First-principles data

| Formula | System | Functional | Remark | Result |
|---|---|---|---|---|
| OH-terminated SiO2(101) (α-cristobalite, single silanols, 4.9 OH nm⁻²) | etch step (*O)2Si(OH)2 + HF(g) → (*O)SiF(OH)2 + *OH (HF breaking the Si-O back bond; once the site has reacted with 1 H2O), 1.63 nm² surface cell | RPBE//r2SCAN+rVV10 | not checked against measurements | E_ads = E(surface + reactant) − E(surface) − E(reactant) -0.39 eV; ΔE (separated reactants → product) -0.06 eV; reaction energy from separated reactants to product at the most favorable site found -0.23 eV |
| hydrogen-terminated Si(001)-2×1 surface, in-plane strain −3.0% (positive = tensile) | reaction SiH2(g) + H* → SiH3* (insertion in a surface bond) at a surface Si atom, 2.22 nm² surface cell | rev-vdW-DF2//r2SCAN+rVV10 | not checked against measurements; a structure isn't fully relaxed | adsorption energy before reaction, E(adsorbed) − E(separated) -1.11 eV; reaction energy ΔE, separated reactants → product -2.75 eV |